Formula, Symmetry, System, Functional, Remark, Density of electronic states g(E) within roughly 0.4 eV on either side of the Fermi level [states/eV per atom]
La2Pt2Ga3Ge3, C2, -, MS0, -, 0.284
Mo5Si3 (pentamolybdenum trisilicide), "C2/c, no. 15", -, DFT-PBEsol, -, 0.646
AuNb6Ru, "Pm-3, no. 200", "Cu at the Ru position (CuRu), 1 out of 4", DFT-PBEsol, -, 0.924
CuIn, "P6_3/mmc, no. 194", -, r²SCAN+D3(BJ)+SOC, doubtful, 0.378